Simulation summary

We ran r2SCAN on Al$_{4}$SiO$_{8}$ (C2/m) (temperature: 900) and found that its lattice thermal conductivity in its best direction at 900 K by the Boltzmann equation in r2SCAN is 12.07 W/(m K), its mean lattice thermal conductivity with one isotope of each element at 900 K by the Boltzmann equation in r2SCAN is 8.29 W/(m K), its share of the heat-carrying phonons' scattering that is by four-phonon collisions at 900 K by the Boltzmann equation in r2SCAN is 10.4 %, its free path beyond which half of the heat is carried at 900 K by the Boltzmann equation in r2SCAN is 9.9 nm, its lattice thermal conductivity along a at 900 K by the Boltzmann equation in r2SCAN is 5.37 W/(m K) and its lattice thermal conductivity along b at 900 K by the Boltzmann equation in r2SCAN is 12.07 W/(m K).